DFT results

With r2SCAN + Landauer transport, we obtain for an interstitial oxygen impurity at the asymmetric Σ75 (3 $\bar{4}$ 0)/(2 $\bar{1}$1 10) grain boundary with 52.2° misorientation in NiAl (CsCl structure) (MLIP stability rank 45/141 (rank 1 most stable), solute coverage 0.81 atoms/nm²) (remark: this method missed its lab check on pure metals' clean boundaries; may not be converged) a change in specific resistance relative to the clean grain boundary of 0.067 fΩ m², an areal resistance of 0.789 fΩ m², an average reflection probability R for electrons incident from the (3 $\bar{4}$ 0) grain of 44.6 %, an average reflection probability R for electrons incident from the (2 $\bar{1}$1 10) grain of 45.1 % and a G/A (Landauer) of 0.5683 ×10¹⁵ S/m². Calculations on an O atom (bonded to 1 In and 3 Zn; 3.26 Å from the defect) at an O vacancy (charge +2; the missing O was bonded to 2 In and 2 Zn; nearest metals Zn at 2.0 Å, Zn at 2.4 Å, In at 2.4 Å, In at 2.7 Å and Zn at 3.0 Å) in amorphous 5:1:6 indium-gallium-zinc oxide with r2SCAN (remark: not checked against measurements; a learned potential made the glass; without the cell's charged background, about 0.2 eV higher per unit of positive charge; with the core hole its sign may differ) yield an initial-state ΔBE(O 1s) vs. the O mean in the defect-free film of 0.04 eV and an initial-state O 1s core-level binding energy shift relative to the same atom in the defect-free structure of -0.28 eV. With transition-state theory on optB88-vdW//r2SCAN+rVV10, we obtain for bis(ethylcyclopentadienyl)ruthenium adsorbed on a full inhibitor layer of bis(dimethylamino)dimethylsilane (bound by SiMe2(NMe2)2 → SiC6H17N2* + ½ H2; 1.9 per nm²) on bare Ru(0001) (1.57 nm² cell) (remark: not checked against measurements; with estimated vibrations) an Arrhenius E$_{des}$ for intact molecular desorption at 250 °C of 0.79 eV, a 150 °C rate constant for desorption as the intact molecule, as log10(k/s⁻¹) of 8.8, a 250 °C rate constant for desorption as the intact molecule, as log10(k/s⁻¹) of 10.6 and a 350 °C rate constant for desorption as the intact molecule, as log10(k/s⁻¹) of 11.8. Calculations on the reaction N-H* + MoO2Cl2 → N-MoO2Cl* + HCl at a full inhibitor layer of benzotriazole (bound by benzotriazole + NH2* → C6H4N3* + NH3; 3.4 per nm²), less one molecule per cell, on amorphous Si$_{3}$N$_{4}$ with 4.3 NH$_{2}$ and 4.3 NH per 100 Å² of surface (A = 1.16 nm² per cell) with optB88-vdW//r2SCAN+rVV10 (remark: not checked against measurements; its edge-sharing tetrahedra may be unusually reactive; one patch of a glass that a learned potential made; the slab has a lower form) yield an E$_{TS}$ − E(separated reactants) of 0.25 eV, an activation barrier relative to the adsorbed state of 1.53 eV, an adsorbed-product state energy with respect to the isolated reactants of 0.05 eV and a reaction energy between isolated reactants and isolated products of -0.11 eV. With PBE0-D3(BJ)/SMD//B3LYP-D4, we obtain for the neutral hydrolysis of the Si-N bond in the silicon oxynitride cluster model Si(NHSiH$_{3}$)(OSiH$_{3}$)(OH)-NHSiH$_{3}$ in water (+3 explicit H2O, pure H2O, associative) (remark: this method missed its lab check; ωB97M-V's Si-N barriers are far below those from measured etch rates) a ΔG‡ at 25 °C (maximum rise in G from the reactants or any prior minimum) of 79.6 kJ mol⁻¹ and a per-bond log10 TST rate (rate in s⁻¹) in water alone at T = 25 °C of -1.2. Calculations on the 180° polarization domain wall on (31$\bar{4}$0) in wurtzite-structure AlN (IDB* wall with one kink per 3.5 unit cells, moving by kink propagation, +3% biaxial strain in the basal plane) with r2SCAN (remark: not checked against measurements) yield a domain wall energy density of 233.8 mJ/m², a ΔE‡ for a one-step displacement of the whole domain wall, per wall area of 108.1 mJ/m² and a domain-to-domain polarization change, ΔP of 241.9 μC cm⁻². Calculations on the reaction O-H* + MoCl5 → O-MoCl4* + HCl on methylated amorphous SiO2 (a model of SiOCH), with 2.8 Si-CH3 and 1.4 OH per nm² (1.45 nm² cell) with r2SCAN+rVV10 (remark: this method missed its lab check on barriers; one patch of a glass that a learned potential made; the slab may have a lower form) yield an activation barrier relative to the adsorbed state of 0.65 eV and an E$_{TS}$ − E(separated reactants) of -0.15 eV. With r2SCAN+rVV10//rev-vdW-DF2, we obtain for an adlayer of TiCp on Si-terminated C54-TiSi2(111) (in-plane cell area 1.36 nm²) (remark: not checked against measurements) an E$_{form}$ per adsorbate (mean, 4.4 nm⁻², reference states Ti(s), CH$_{4}$(g), H$_{2}$(g)) of 4.68 eV. With r2SCAN+rVV10, we obtain for polar orthorhombic (Pca2_1) Hf$_{0.5}$Zr$_{0.5}$O$_{2}$, Y on 6.25% of cation sites, compensating O vacancies on 1.56% of O sites, uncompensated O vacancies on 3.12% of O sites (zero stress, one Hf$_{15}$Zr$_{15}$Y$_{2}$O$_{61}$ SQS supercell, best unconstrained minimum-energy path found for switching 32 f.u.) (remark: not checked against measurements; the saddle is unconfirmed; its saddle is one of uniform reversal; a path that begins at a vacancy wasn't tried) a barrier height for polarization switching of 39.0 meV per formula unit. Calculations on HfI4 adsorbed on bare β-Mo2N(001) (coverage 0.69 per nm², intact) with r2SCAN+rVV10 (remark: the surface is metastable, as it has a lower form) yield an energy cost of deforming the surface to its adsorbed geometry of 0.66 eV, an adsorbate distortion energy of 3.04 eV, an interaction energy between the deformed adsorbate and the deformed surface of -8.79 eV, a change in nonlocal dispersion energy on adsorption of -1.15 eV, a change in zero-point vibrational energy on adsorption of 0.01 eV and an ω$_{max}$ of the adsorbate (harmonic) of 149 cm^-1. Calculations on Rh(110) with one top-layer Rh atom replaced by Mg with RPBE on rescaled rev-vdW-DF2 geometries (remark: the same calculation in rev-vdW-DF2 missed its lab check on pure metals) yield an E$_{sub}$ (Mg replacing Rh, solid Mg and Rh as references) of -1.61 eV and an energy of the impurity at this site relative to the same kind of site 5.2 Å deep (negative means more stable here) of -0.80 eV. With ωB97M-V//ωB97X-D3(BJ), we obtain for the dissociation of NiOBr into NiBr and O in the gas phase (remark: not checked against measurements; the double hybrid and the other functionals disagree) a bond dissociation energy (BDE) at 0 K of 3.13 eV.